Calculated properties

Calculations on a Bi_{Sb} center (site 2 of 2) in In₂PSb in P1 (1 in 9) with HSE06 yield a substitution energy of 0.39 eV.